monoclinic V₂SrO₅ [C2/c] was studied in r2SCAN+U, where its maximum local magnetic moment equals 1.46 Bohr magnetons, its saturation magnetisation μ_0M_s equals 0.00 T and its energy by which FM order is favored over the best competing order equals -2 meV per magnetic atom.
orthorhombic Co₂Ca₃O₅ [Pmn2₁] was studied in r2SCAN+U, where its maximum local magnetic moment equals 2.46 Bohr magnetons and its energy by which FM order is favored over the best competing order equals -73 meV per magnetic atom.
tetragonal Fe₂Ni₂BaN₄ [P4/nbm] was studied in DFT-r2SCAN (remark: the magnetic order is undecided), where its maximum local magnetic moment equals 2.52 Bohr magnetons, its saturation magnetisation μ_0M_s equals 0.00 T, its magnitude of the spin polarization at the Fermi level equals 0.00 % and its energy by which FM order is favored over the best competing order equals -24 meV per magnetic atom.
Within r2SCAN+U, Na2FeSc3O7 [P63/mmc] is found to have a maximum local magnetic moment of 3.75 Bohr magnetons, a saturation magnetisation μ_0M_s of 0.00 T and an energy by which FM order is favored over the best competing order of -271 meV per magnetic atom.
Within DFT-r2SCAN, hexagonal RuCrSrBaO₆ [P6₃mc] is found to have a maximum local magnetic moment of 2.06 Bohr magnetons and a saturation magnetisation μ_0M_s of 0.00 T.
Within DFT-r2SCAN, tetragonal AlCo₉ [P4/m] is found to have a maximum local magnetic moment of 2.08 Bohr magnetons, a saturation magnetisation μ_0M_s of 1.74 T, a magnitude of the spin polarization at the Fermi level of 67 % and an energy by which FM order is favored over the best competing order of 156 meV per magnetic atom.
Within r2SCAN+U+rVV10, monoclinic Fe₁₂O₁₅(OH)₆·H₂O [C2] is found to have a maximum local magnetic moment of 3.96 Bohr magnetons, a saturation magnetisation μ_0M_s of 0.00 T and an energy by which FM order is favored over the best competing order of -212 meV per magnetic atom.
Sc2Mg3Co3 [P4/mmm] was studied in DFT-r2SCAN, where its maximum local magnetic moment equals 1.40 Bohr magnetons, its saturation magnetisation μ_0M_s equals 0.00 T, its magnitude of the spin polarization at the Fermi level equals 0.00 % and its energy by which FM order is favored over the best competing order equals -33 meV per magnetic atom.